Calculated properties

| Formula | Symmetry | System | Theory | Result | experimental value |
|---|---|---|---|---|---|
| AlCu3Y2 | Cm | - | r2SCAN | density 5.931 g/cm³; mean distance to the nearest neighbour 2.639 Å; lattice constant a 9.760 Å; lattice constant b 4.325 Å; lattice constant c 6.949 Å; β of the conventional cell 131.0 ° | - |
| defect stannite Ga2Se4Zn | I-42m | - | r2SCAN | density 5.138 g/cm³; mean distance to the nearest neighbour 2.433 Å; lattice constant a 5.463 Å; lattice constant c 11.28 Å; mean distance from Ga to its 4 nearest neighbours 2.429 Å | Ga2Se4Zn (defect chalcopyrite, I-4): density = 5.21 g/cm³ (structure assignment uncertain) |
| Cd2MgS2Te | P3m1 | - | r2SCAN | density 4.413 g/cm³; mean distance to the nearest neighbour 2.579 Å; lattice constant a 4.263 Å; lattice constant c 10.54 Å; mean distance from the Mg site to its 4 nearest neighbours 2.606 Å | - |
| B2Co3Mn | Fmm2 | - | r2SCAN | density 7.904 g/cm³; mean distance to the nearest neighbour 2.125 Å; lattice constant a 4.190 Å; lattice constant b 7.174 Å; lattice constant c 7.083 Å; mean distance from Mn to its 15 nearest neighbours 2.482 Å | - |
| AgO3P | C2/m | - | r2SCAN | density 5.684 g/cm³; mean distance to the nearest neighbour 1.821 Å; lattice constant a 4.652 Å; lattice constant b 7.875 Å; lattice constant c 6.397 Å; β of the conventional cell 111.3 ° | - |
| MoSi3W2Zr3 | Amm2 | - | r2SCAN | density 9.039 g/cm³; mean distance to the nearest neighbour 2.633 Å; lattice constant a 3.511 Å; lattice constant b 12.19 Å; lattice constant c 7.053 Å; mean distance from the W site to its 12 nearest neighbours 2.893 Å | - |
| SiMoO5 | C2/c | - | HSE06 | density 3.805 g/cm³; mean distance to the nearest neighbour 1.693 Å; lattice constant a 7.317 Å; lattice constant b 7.616 Å; lattice constant c 7.286 Å; β of the conventional cell 118.7 ° | - |
| HfTiS4 | Imma | - | r2SCAN | density 4.596 g/cm³; mean distance to the nearest neighbour 2.460 Å; lattice constant a 6.998 Å; lattice constant b 7.272 Å; lattice constant c 10.07 Å; mean distance from Ti to its 6 nearest neighbours 2.446 Å | - |
| Mo4NbZr | P-3m1 | - | r2SCAN | density 9.352 g/cm³; mean distance to the nearest neighbour 2.762 Å; lattice constant a 4.507 Å; lattice constant c 5.733 Å; mean distance from the Zr site to its 8 nearest neighbours 2.811 Å | - |
| S2Se3TeZr3 | P3m1 | - | rVV10 | density 5.011 g/cm³; mean distance to the nearest neighbour 2.686 Å; lattice constant a 3.802 Å; lattice constant c 18.59 Å; mean distance from the Zr site to its 6 nearest neighbours 2.716 Å | - |
| HgSTe3Zn3 | R3m | - | r2SCAN | density 6.049 g/cm³; mean distance to the nearest neighbour 2.560 Å; lattice constant a 4.278 Å; lattice constant c 42.18 Å; mean distance from the Zn site to its 4 nearest neighbours 2.584 Å | - |
| MoSi2W | P2_1/m | - | r2SCAN | density 9.942 g/cm³; mean distance to the nearest neighbour 2.433 Å; lattice constant a 4.708 Å; lattice constant b 4.165 Å; lattice constant c 5.724 Å; β of the conventional cell 90.10 ° | - |
| BaO8P2Ti | P-3m1 | - | HSE06 | density 3.673 g/cm³; mean distance to the nearest neighbour 1.674 Å; lattice constant a 5.135 Å; lattice constant c 7.427 Å; mean distance from the Ti site to its 6 nearest neighbours 1.921 Å | - |
| gamma-FeSi2 | - | ε_biax = +2.4% in the (001) plane | r2SCAN | density 4.807 g/cm³; mean distance to the nearest neighbour 2.327 Å; shortest distance from Si to its first shell of neighbours 2.327 Å; longest distance from Si to its first shell of neighbours 2.327 Å; strain normal to the (001) plane -3.241 % | unstrained FeSi2 (Cmce): density = 4.9 g/cm³ (300 K) |
| Al3Co4GaGe4 | I4mm | - | r2SCAN | density 6.645 g/cm³; mean distance to the nearest neighbour 2.449 Å; lattice constant a 5.562 Å; lattice constant c 10.94 Å; mean distance from the Co site to its 12 nearest neighbours 2.565 Å | - |
| FeRh4RuTi6 | I4/mmm | - | r2SCAN | density 8.247 g/cm³; mean distance to the nearest neighbour 2.636 Å; lattice constant a 4.205 Å; lattice constant c 19.49 Å; mean distance from Fe to its 8 nearest neighbours 2.597 Å; mean distance from Ru to its 8 nearest neighbours 2.597 Å | - |